First-principles data

- ordered In₀.₂₅Ga₀.₇₅N (R3m): PET-OMat-S (machine-learned potential) volume per atom 12.8 A^3/atom